Simulation summary

LiGaMo4O8 [F-43m, no. 216] | r2SCAN+U | volumetric mass density 5.92 g/cm3 | energy above the convex hull of competing phases 28 meV per atom
NaYP2S6 [C2] | r2SCAN+rVV10 | volumetric mass density 2.58 g/cm3 | energy above the convex hull of competing phases 47 meV per atom | atomization energy per atom 4.14 eV per atom
CsScO2 [R-3m, no. 166] | DFT-r2SCAN | volumetric mass density 5.40 g/cm3 | energy above the convex hull of competing phases 121 meV per atom | atomization energy per atom 5.39 eV per atom
TiHg [P4/nmm, no. 129] | DFT-r2SCAN | volumetric mass density 10.95 g/cm3 | energy above the convex hull of competing phases 34 meV per atom | atomization energy per atom 2.66 eV per atom | N(EF) 0.43 per eV per atom